Relaxed structures from a DFT study of interstitial Cl in amorphous Ga-Zn oxide (Ga:Zn = 5:1)

They can include metastable forms and reference structures, such as a clean host or a free molecule. Learned potentials proposed many of the starting structures, and made any amorphous part.

A periodic cell (ClGa60O102Zn12, charge -1), relaxed in r2SCAN:
175
Lattice="12.8269 0 0 0 12.8269 0 0 0 12.8269" pbc="T T T"
O 5.218 8.439 0.026
O 8.197 4.969 0.237
Ga 5.038 12.701 0.208
Ga 1.564 4.045 0.313
O 2.459 8.676 0.277
Ga 6.375 4.5 0.377
Ga 8.399 8.97 0.437
O 6.693 2.699 0.742
O 10.228 8.845 0.783
Ga 3.931 9.689 0.845
O 12.473 4.795 0.931
O 0.004 10.328 0.868
Ga 1.295 11.717 0.87
O 11.352 1.008 0.99
O 12.749 7.643 1.138
O 3.724 0.695 1.234
Ga 10.995 10.506 1.313
O 2.163 5.519 1.375
Ga 5.884 7.21 1.357
O 6.381 12.407 1.418
Ga 0.287 1.781 1.517
Ga 3.622 2.469 1.508
Ga 1.214 9.021 1.617
O 9.326 11.328 1.688
O 7.438 8.222 1.839
O 2.419 10.682 1.86
Zn 7.13 1.276 1.955
O 1.842 2.899 2.025
O 9.85 3.29 1.965
Ga 8.543 4.656 2.147
Ga 0.616 6.254 2.085
O 6.723 5.337 2.205
O 0.886 0.131 2.264
O 4.537 3.879 2.356
Ga 11.354 4.379 2.355
O 4.931 9.654 2.378
Ga 10.413 1.597 2.474
O 9.986 5.8 2.512
Ga 3.532 5.464 2.567
O 4.589 6.913 2.625
O 12.113 2.683 2.9
Zn 5.631 11.375 2.883
O 1.565 7.763 3.048
O 8.715 0.953 3.102
O 11.659 10.614 3.149
Ga 8.812 11.894 3.345
O 12.433 5.537 3.506
Ga 7.676 8.96 3.539
Ga 6.065 4.138 3.578
Ga 12.555 12.149 3.57
Zn 2.668 12.721 3.601
O 7.868 3.639 3.671
O 7.344 10.805 3.748
Cl 5.732 1.655 3.805
Zn 4.581 8.483 3.801
O 11.244 0.559 3.858
Ga 10.55 6.859 3.897
Zn 1.845 3.391 4.021
O 9.404 8.426 3.97
O 4.245 11.781 4.177
O 2.875 5.1 4.286
O 11.859 8.127 4.267
O 2.762 1.722 4.439
Ga 10.754 9.668 4.534
O 6.417 8.264 4.648
Ga 0.786 7.735 4.71
Ga 8.364 2.128 4.767
O 9.65 11.185 4.837
O 1.056 12.067 4.807
Ga 11.889 2.047 4.904
O 0.312 3.386 5.205
O 5.587 4.88 5.237
O 3.684 7.722 5.294
O 10.142 2.635 5.364
O 10.556 5.712 5.386
Ga 4.009 5.898 5.534
Ga 12.35 5.029 5.613
O 8.297 0.411 5.739
O 1.377 9.132 5.819
Ga 4.79 11.79 5.888
O 0.686 6.422 6.019
Ga 3.426 1.706 6.112
O 7.304 2.813 6.149
Ga 8.228 11.218 6.116
O 12.013 0.836 6.387
Ga 6.993 8.034 6.361
O 11.244 9.774 6.381
O 7.674 6.322 6.529
Ga 3.13 8.976 6.537
Ga 0.756 12.739 6.493
O 4.867 0.681 6.562
O 8.387 9.253 6.579
O 6.437 11.213 6.612
Zn 10.175 0.256 6.749
Ga 7.021 4.527 6.684
Zn 6.757 1.105 6.883
Ga 9.514 6.002 6.931
O 3.973 10.514 6.923
Ga 0.121 9.739 7.013
O 2.15 0.829 7.172
Ga 10.146 3.136 7.179
O 11.751 4.109 7.285
O 3.228 3.058 7.382
O 4.115 5.931 7.394
Ga 9.96 8.941 7.499
O 8.913 4.402 7.599
O 5.699 8.473 7.61
O 9.28 11.601 7.638
O 0.807 11.305 7.66
Zn 1.16 7.109 7.834
O 10.349 7.241 7.849
O 2.859 8.121 8.141
O 9.904 1.641 8.2
Ga 4.212 4.309 8.216
Ga 5.761 10.336 8.156
O 6.081 4.203 8.313
O 0.048 8.634 8.456
O 6.996 0.675 8.707
Ga 4.525 7.464 8.667
Ga 2.36 1.79 8.766
O 1.158 5.494 8.809
Ga 12.712 4.163 8.86
O 10.092 9.526 9.297
O 7.258 10.076 9.293
Ga 8.852 10.94 9.3
O 4.806 11.472 9.337
Ga 8.639 1.008 9.387
Ga 1.241 11.453 9.478
O 0.923 2.761 9.555
Zn 5.386 0.45 9.693
O 1.558 0.379 9.822
O 3.94 1.777 9.805
Ga 11.829 9.251 9.831
Ga 6.581 4.949 9.944
O 3.553 4.416 9.954
O 11.41 4.59 10.024
O 5.483 6.453 9.962
O 12.347 11.032 10.045
Zn 9.626 3.895 10.263
O 8.315 5.372 10.258
O 4.894 8.858 10.286
Ga 2.107 5.501 10.366
O 2.228 10.218 10.387
O 8.394 2.413 10.545
O 9.005 12.328 10.467
Ga 4.023 10.468 10.634
O 2.89 7.063 10.875
Zn 6.826 9.174 10.949
O 11.542 0.97 10.985
Ga 0.555 1.483 11.004
Ga 4.241 3.075 11.068
O 6.014 3.706 11.273
O 12.494 8.389 11.275
Zn 1.651 8.552 11.35
Ga 4.647 7.229 11.53
Ga 11.924 12.04 11.505
O 5.82 0.825 11.631
O 0.916 4.969 11.627
Ga 8.805 6.183 11.838
Ga 7.247 1.996 11.927
Ga 11.81 4.775 11.891
O 7.987 7.81 11.874
O 10.48 3.485 12.096
O 10.646 6.312 12.082
O 0.751 12.548 12.196
Ga 10.443 1.724 12.342
O 7.771 10.416 12.314
O 4.269 11.107 12.388
O 10.61 11.254 12.401
Ga 8.84 11.899 12.491
O 0.653 2.428 12.603
O 3.356 3.32 12.647
Ga 11.476 7.814 12.704
O 8.739 0.929 12.77
O 5.336 5.952 12.818

A periodic cell (ClGa60O102Zn12, charge -1), relaxed in HSE06:
175
Lattice="12.8269 0 0 0 12.8269 0 0 0 12.8269" pbc="T T T"
O 5.194 8.433 0.022
O 8.21 4.981 0.24
Ga 5.042 12.697 0.198
Ga 1.553 4.046 0.32
O 2.447 8.685 0.272
Ga 6.397 4.502 0.367
Ga 8.401 8.972 0.43
O 6.711 2.7 0.731
O 10.229 8.847 0.766
Ga 3.92 9.69 0.837
O 12.47 4.796 0.929
O 12.824 10.331 0.889
Ga 1.286 11.719 0.888
O 11.354 1.012 1.005
O 12.749 7.643 1.128
O 3.733 0.717 1.189
Ga 5.876 7.218 1.338
Ga 10.99 10.502 1.313
O 2.152 5.51 1.393
O 6.363 12.419 1.43
Ga 0.286 1.783 1.53
Ga 3.616 2.475 1.49
Ga 1.212 9.023 1.613
O 9.324 11.318 1.677
O 7.43 8.225 1.824
O 2.411 10.673 1.853
Zn 7.101 1.286 1.98
O 1.844 2.892 2.031
O 9.853 3.289 1.97
Ga 8.544 4.646 2.148
Ga 0.61 6.262 2.084
O 6.728 5.311 2.197
O 0.877 0.13 2.278
O 4.533 3.87 2.356
Ga 11.354 4.38 2.352
O 4.91 9.648 2.37
Ga 10.407 1.599 2.479
O 9.979 5.787 2.528
Ga 3.534 5.451 2.566
O 4.6 6.892 2.613
O 12.11 2.69 2.9
Zn 5.619 11.36 2.879
O 1.546 7.771 3.047
O 8.711 0.942 3.1
O 11.641 10.631 3.154
Ga 8.797 11.884 3.326
O 12.42 5.553 3.497
Ga 7.681 8.952 3.526
Ga 6.067 4.132 3.571
Ga 12.541 12.157 3.577
O 7.862 3.613 3.659
O 7.34 10.79 3.72
Zn 2.649 12.717 3.661
Cl 5.711 1.667 3.819
Zn 4.601 8.458 3.791
O 11.246 0.577 3.864
Ga 10.557 6.855 3.895
Zn 1.851 3.388 4.031
O 9.406 8.421 3.957
O 4.244 11.785 4.187
O 2.89 5.095 4.288
O 11.852 8.134 4.263
O 2.748 1.718 4.478
Ga 10.742 9.669 4.527
O 6.433 8.259 4.644
Ga 0.773 7.742 4.709
Ga 8.361 2.126 4.772
O 9.628 11.179 4.821
O 1.031 12.074 4.826
Ga 11.881 2.06 4.908
O 0.296 3.401 5.195
O 5.598 4.887 5.225
O 3.698 7.719 5.294
O 10.135 2.636 5.373
O 10.563 5.724 5.395
Ga 4.022 5.897 5.526
Ga 12.346 5.037 5.623
O 8.293 0.418 5.74
O 1.378 9.126 5.826
Ga 4.796 11.78 5.891
O 0.678 6.429 6.013
Ga 3.422 1.696 6.142
O 7.298 2.821 6.144
Ga 8.234 11.223 6.117
O 12.009 0.851 6.388
Ga 7.005 8.037 6.355
O 11.247 9.773 6.369
O 7.675 6.324 6.523
Ga 3.134 8.965 6.534
Ga 0.744 12.754 6.511
O 4.862 0.667 6.562
O 8.394 9.255 6.573
O 6.444 11.205 6.605
Ga 7.021 4.531 6.682
Zn 10.165 0.279 6.756
Zn 6.751 1.114 6.882
Ga 9.508 6.009 6.926
O 3.987 10.497 6.914
Ga 0.121 9.749 7.006
O 2.138 0.833 7.198
Ga 10.146 3.147 7.182
O 11.756 4.106 7.293
O 3.243 3.043 7.408
O 4.12 5.923 7.382
Ga 9.966 8.947 7.492
O 8.912 4.409 7.582
O 5.716 8.47 7.609
O 9.289 11.604 7.626
O 0.792 11.313 7.666
Zn 1.157 7.107 7.833
O 10.329 7.248 7.849
O 2.872 8.104 8.131
O 9.895 1.657 8.206
Ga 4.215 4.314 8.218
Ga 5.774 10.331 8.152
O 6.081 4.217 8.311
O 0.043 8.64 8.443
O 6.996 0.689 8.705
Ga 4.539 7.458 8.652
Ga 2.362 1.792 8.791
O 1.143 5.5 8.825
Ga 12.71 4.161 8.871
O 10.107 9.542 9.28
O 7.276 10.078 9.278
Ga 8.863 10.946 9.285
O 4.825 11.461 9.335
Ga 8.633 1.016 9.39
Ga 1.245 11.458 9.481
O 0.919 2.756 9.563
Zn 5.391 0.448 9.701
O 1.556 0.379 9.839
O 3.935 1.776 9.835
Ga 11.836 9.256 9.822
O 3.542 4.42 9.946
Ga 6.578 4.948 9.948
O 11.408 4.576 10.032
O 5.473 6.448 9.953
O 12.362 11.027 10.058
Zn 9.619 3.892 10.29
O 8.308 5.368 10.269
O 4.908 8.854 10.283
Ga 2.101 5.503 10.373
O 2.244 10.221 10.368
O 9.009 12.329 10.452
O 8.384 2.411 10.551
Ga 4.036 10.462 10.629
O 2.888 7.057 10.886
Zn 6.847 9.174 10.928
O 11.554 0.963 11
Ga 0.557 1.484 11.016
Ga 4.234 3.097 11.071
O 6.003 3.714 11.272
O 12.49 8.395 11.267
Zn 1.655 8.56 11.342
Ga 4.647 7.228 11.52
Ga 11.941 12.036 11.513
O 5.853 0.797 11.63
O 0.912 4.961 11.63
Ga 8.809 6.189 11.837
Ga 7.263 1.97 11.939
Ga 11.808 4.774 11.893
O 7.997 7.815 11.868
O 10.492 3.473 12.1
O 10.651 6.315 12.076
O 0.758 12.541 12.209
O 7.783 10.417 12.306
Ga 10.458 1.716 12.352
O 4.276 11.1 12.38
O 10.621 11.263 12.404
Ga 8.854 11.893 12.478
O 0.657 2.421 12.617
O 3.344 3.34 12.644
Ga 11.48 7.815 12.696
O 8.759 0.916 12.754
O 5.368 5.958 12.802

A periodic cell (Ga60O102Zn12), relaxed in r2SCAN:
174
Lattice="12.8269 0 0 0 12.8269 0 0 0 12.8269" pbc="T T T"
O 5.346 6.063 0.118
O 8.102 5.168 0.206
Ga 5.012 12.755 0.239
Ga 1.539 4.059 0.298
O 2.438 8.678 0.259
Ga 8.419 9.052 0.41
Ga 6.323 4.555 0.511
O 6.706 2.75 0.741
O 10.243 8.848 0.727
Ga 3.838 9.794 0.775
O 0.015 10.317 0.849
Ga 1.255 11.735 0.798
O 11.27 1.07 0.982
O 12.457 4.792 0.951
O 12.743 7.626 1.123
Ga 5.737 7.571 1.322
Ga 11.007 10.5 1.277
O 3.711 0.698 1.355
O 2.188 5.525 1.367
Ga 0.224 1.802 1.465
Ga 3.551 2.481 1.513
O 6.332 12.5 1.484
Ga 1.19 9.005 1.594
O 9.279 11.199 1.633
O 7.445 8.236 1.793
O 2.442 10.752 1.789
Ga 8.672 4.86 1.932
O 1.783 2.924 2.001
Zn 7.039 1.365 2.077
Ga 0.628 6.247 2.071
O 0.858 0.157 2.171
O 4.928 9.494 2.262
O 9.695 3.385 2.37
O 4.539 3.836 2.362
Ga 11.367 4.392 2.416
O 10.099 5.93 2.39
Ga 10.395 1.62 2.517
O 6.93 4.992 2.457
Ga 3.564 5.471 2.555
O 4.738 6.826 2.68
Zn 5.66 11.252 2.807
O 12.07 2.694 2.854
O 1.583 7.768 3.025
O 8.764 0.843 3.086
O 11.666 10.652 3.119
Ga 8.809 11.808 3.278
Zn 2.794 12.798 3.433
O 12.467 5.541 3.523
Ga 7.711 8.909 3.527
Ga 12.61 12.171 3.529
O 6.786 2.346 3.727
Ga 5.966 3.962 3.659
O 7.336 10.739 3.688
Zn 4.595 8.433 3.82
O 11.3 0.567 3.862
Ga 10.594 6.886 3.882
Zn 1.839 3.39 4.005
O 9.437 8.421 3.952
O 4.32 11.792 4.076
O 2.963 1.812 4.309
O 2.903 5.096 4.27
O 11.892 8.152 4.253
Ga 10.781 9.691 4.513
O 6.429 8.248 4.632
Ga 0.811 7.722 4.699
O 1.154 12.158 4.721
Ga 8.291 1.889 4.791
O 9.628 11.163 4.804
Ga 11.863 2.011 4.954
O 0.298 3.352 5.179
O 10.079 2.564 5.332
O 5.581 4.786 5.294
O 10.533 5.679 5.325
O 3.67 7.7 5.292
Ga 4.016 5.874 5.549
Ga 12.343 5.01 5.609
O 8.235 0.326 5.809
O 1.38 9.138 5.788
Ga 4.837 11.79 5.802
Ga 3.479 1.746 6.041
O 0.68 6.407 6.007
Ga 8.234 11.199 6.116
O 7.484 2.847 6.217
O 4.953 0.727 6.36
O 12.05 0.795 6.417
Ga 6.989 8.034 6.357
O 11.26 9.811 6.36
Ga 0.826 12.726 6.437
O 7.68 6.32 6.509
Ga 3.128 8.991 6.515
O 8.392 9.236 6.563
O 6.436 11.179 6.585
Ga 7.041 4.533 6.748
O 3.971 10.543 6.845
Zn 10.261 0.185 6.863
Zn 6.753 1.157 6.933
Ga 9.529 6.019 6.901
Ga 0.134 9.742 6.994
O 2.211 0.849 7.094
Ga 10.033 3.122 7.13
O 11.694 4.079 7.248
O 3.256 3.072 7.34
O 4.117 5.941 7.404
Ga 9.977 8.962 7.474
O 5.679 8.48 7.578
O 0.858 11.303 7.614
O 9.311 11.537 7.635
O 8.935 4.46 7.668
Zn 1.14 7.114 7.82
O 10.423 7.259 7.757
O 2.833 8.136 8.113
Ga 5.73 10.347 8.129
O 9.864 1.632 8.186
Ga 4.205 4.318 8.223
O 6.074 4.199 8.343
O 0.048 8.655 8.447
O 6.966 0.685 8.74
Ga 2.361 1.803 8.709
Ga 4.503 7.503 8.666
Ga 12.657 4.141 8.824
O 1.07 5.508 8.811
O 10.062 9.487 9.299
O 7.214 10.109 9.287
Ga 8.834 10.914 9.3
O 4.76 11.507 9.286
Ga 8.617 1.017 9.402
Ga 1.215 11.469 9.446
O 0.931 2.781 9.505
Zn 5.354 0.458 9.722
O 1.528 0.401 9.757
O 3.924 1.801 9.776
Ga 11.813 9.263 9.812
O 3.516 4.425 9.949
Ga 6.55 4.962 9.976
O 5.459 6.47 9.975
O 12.298 11.065 9.97
O 11.392 4.423 10.076
O 8.289 5.407 10.232
O 4.834 8.887 10.185
Zn 9.568 3.918 10.264
Ga 2.052 5.493 10.347
O 2.188 10.25 10.395
O 9.023 12.325 10.442
O 8.364 2.432 10.551
Ga 3.989 10.499 10.584
O 11.5 1.036 10.949
Ga 0.533 1.515 10.946
O 2.857 7.052 10.865
Zn 6.751 9.221 10.945
Ga 4.226 3.082 11.063
O 5.97 3.763 11.31
O 12.487 8.414 11.258
Zn 1.635 8.556 11.317
Ga 11.868 12.089 11.418
Ga 4.608 7.21 11.511
O 0.874 4.997 11.637
O 5.744 0.898 11.658
Ga 8.786 6.296 11.751
O 7.999 7.92 11.815
Ga 7.212 2.035 11.945
Ga 11.766 4.743 11.921
O 10.631 6.317 12.023
O 0.701 12.566 12.126
Ga 10.386 1.753 12.31
O 10.358 3.543 12.258
O 7.71 10.479 12.305
O 4.244 11.188 12.342
O 10.613 11.305 12.395
Ga 8.828 11.922 12.458
O 0.611 2.451 12.558
O 3.328 3.307 12.645
O 8.702 0.937 12.736
Ga 11.481 7.795 12.675
O 5.162 8.569 12.683
